Computed values

Task: estimate the r2SCAN result for a neutral tantalum monovacancy (next to 1 Al, 12 Cr and 3 Ta) in Ta3VCr7Al intermetallic (P3m1) (simulation box of 36 atoms).
Answer: density of states N(E) averaged over approximately EF ± 0.4 eV 0.850 states/eV per atom